Computed values

BEEF-vdW run on Y2Ni4AlSi3 [P-4m2, No. 115], (001) in-plane biaxial strain of +0.8% finished: strain energy per atom = 0.927 meV/atom, avg. in-plane stress (+ = tension) = 1.331 GPa
PET-OMAD-S (machine-learned potential) run on CsLaPb2O6 [P4/mmm, No. 123] finished: average volume per atom = 15.8 Å³/atom